formula  symmetry  case  theory  mean electron effective mass [m_e]
ordered Cd0.5Zn0.5Te  P3m1, no. 156  -1% biaxial strain in the (0001) plane  GLLB-SC  0.09